According to BLYP, the (10-10) surface plane of CoPdSn₂ [P-3m1] (3.4 Å film) has an average DOS within approximately ±0.2 eV of the Fermi level of 1.171 states/eV per atom, a spin polarisation near the Fermi level of -39.38 % and a maximum spin magnetic moment on a single atom of 1.013 μB.
According to DFT (PBEsol), the (10-10) surface plane of CGaZr₂ MAX phase (14.3 Å film) has an average DOS within approximately ±0.2 eV of the Fermi level of 0.491 states/eV per atom.
According to HSE06 hybrid DFT, the (110) surface plane of Cr₈Ru [I4/mmm] (12.1 Å film) has an average DOS within approximately ±0.2 eV of the Fermi level of 0.704 states/eV per atom.
According to BLYP, the (101) surface plane of Al₄GePt [P4/mmm] (6.9 Å film) has an average DOS within approximately ±0.2 eV of the Fermi level of 0.262 states/eV per atom.
At the optPBE-vdW level, δ-Al₃Pd₂ [P-3m1] shows an average DOS within approximately ±0.2 eV of the Fermi level of 0.242 states/eV per atom.
According to HSEsol, the (110) surface plane of AlRu₄Ti₅ [P4/mmm] (4.3 Å film) has an average DOS within approximately ±0.2 eV of the Fermi level of 0.498 states/eV per atom.
According to HSEsol, the (110) surface of Pt3Pd2 [I4/mmm] (7.8 Å film) has an average DOS within approximately ±0.2 eV of the Fermi level of 0.962 states/eV per atom.
At the DFT (PBEsol) level, the (100) surface plane of Al₂Ga₅Zn₄ [C2/m] (10.4 Å film) shows an average DOS within approximately ±0.2 eV of the Fermi level of 0.347 states/eV per atom.
At the HSE06 hybrid DFT level, the (001) surface plane of OSc₂ [I4₁/amd] (12.0 Å film) shows an average DOS within approximately ±0.2 eV of the Fermi level of 0.421 states/eV per atom.
At the optB88-vdW level, a (101) film of ZrTiAg (about 10 Å thick, with Zn for the outermost Ag) shows an average DOS within approximately ±0.2 eV of the Fermi level of 1.187 states/eV per atom, a spin polarisation near the Fermi level of 3.91 % and a maximum spin magnetic moment on a single atom of 0.637 μB.
According to r2SCAN+D3(BJ), the (010) surface plane of CNSc₄ [C2/m] (9.7 Å film) has an average DOS within approximately ±0.2 eV of the Fermi level of 0.745 states/eV per atom.
At the r2SCAN meta-GGA level, a thin film exposing the (10-10) face of Mo₂Zn (about 12 Å thick ({211} on the underlying cubic axes), with W for the outermost Mo) shows an average DOS within approximately ±0.2 eV of the Fermi level of 0.722 states/eV per atom.
According to DFT (PBEsol), the (110) surface plane of L21 AlNi₂Ta (6.3 Å film) has an average DOS within approximately ±0.2 eV of the Fermi level of 0.926 states/eV per atom.
At the HSE06 hybrid DFT level, the (11-20) surface plane of CaGa₂Pt₂Sc [P-3m1] (8.7 Å film) shows an average DOS within approximately ±0.2 eV of the Fermi level of 0.470 states/eV per atom.
According to r2SCAN meta-GGA, the (100) surface plane of PSc₅Se₄ [I4/m] (17.0 Å film) has an average DOS within approximately ±0.2 eV of the Fermi level of 0.591 states/eV per atom.
According to DFT (PBEsol), the (100) surface plane of CaCu₄Mg₂ [I4/mmm] (16.4 Å film) has an average DOS within approximately ±0.2 eV of the Fermi level of 0.387 states/eV per atom.